Simulation summary

| Compound | Space group | System | Theory | Remark | Result |
|---|---|---|---|---|---|
| monoclinic HfO2 | - | pair made of La substituting for Hf and W substituting for Hf, charge 0, spin 1/2, about C1 symmetry, nucleus: O with 1 W at 1.93 Å, 1 Hf at 2.09 Å and 1 La at 2.44 Å, 1.93 Å from the atom with the most spin | DD-PBE0 on HSE06 geometries | - | isotropic ¹⁷O hyperfine coupling a 0.43 MHz; axial ¹⁷O hyperfine coupling b (A∥ = a + 2b) -9.21 MHz; quadrupole coupling eQVzz/h of ¹⁷O -3.36 MHz; net spin on the atom (in its Voronoi cell) 0.058 electrons |
| monoclinic ZrO2 | P21/c | Ca on Zr's site next to Ta on Zr's site, charge -2, spin 1/2, about C1 symmetry, nucleus: O with 3 Zr at 2.10 to 2.31 Å and 1 Ta at 2.24 Å, 2.24 Å from the atom with the most spin | r2SCAN on HSE06 geometries | in a test radical the isotropic part was over 25% off the all-electron value | isotropic ¹⁷O hyperfine coupling a -3.23 MHz; axial ¹⁷O hyperfine coupling b (A∥ = a + 2b) -3.50 MHz |
| alpha-Al2O3 | R-3c | Ni at an interstitial site, charge +1, spin 1/2, about Ci symmetry, nucleus: O with 4 Al at 1.88 to 2.05 Å and 1 Ni at 2.01 Å, 2.01 Å from the atom with the most spin, mean of 4 alike | r2SCAN on HSE06 geometries | in a test radical the isotropic part was over 25% off the all-electron value | isotropic ¹⁷O hyperfine coupling a -32.6 MHz; axial ¹⁷O hyperfine coupling b (A∥ = a + 2b) -7.44 MHz |